Computed values

HSE06 (partly with r2SCAN force constants) + T-matrix and Boltzmann transport gives a vacancy on the C sublattice of 4H-silicon carbide (4H phase, 1×10²⁰ cm⁻³ defects on C h sites, charge state +2, without free-carrier scattering) (remark: the same calculation in r2SCAN missed its lab check on dopants that give free carriers; the defect's scattering is probably a little low; from a small supercell, whose images affect the defect strongly; a lower structure may have been missed; this charge state may not be the stable one) a lattice thermal conductivity perpendicular to the c axis at room temperature of 199 W/mK and a phonon thermal conductivity parallel to the c-axis at room temperature of 173 W/mK.